First-principles data

Q: What does HSE06 on r²SCAN geometries give for a Ga atom (bonded to 4 O; 3.87 Å from the defect) at interstitial H (charge -1; as a hydroxyl; nearest metals Zn at 2.3 Å, Ga at 2.3 Å, In at 2.5 Å, Ga at 2.8 Å and In at 2.8 Å) in InGaZnO4 quenched into the amorphous state at 3 K ps⁻¹ (remark: such values missed their lab check; a learned potential made the glass; it may ionize in a larger cell; metals trap two of the electrons, and in HSE06 such forms are almost never as stable as charge +1; the sign means little, as η is near 1)?
A: The NQCC C_Q for Ga-71 is 9.6 MHz.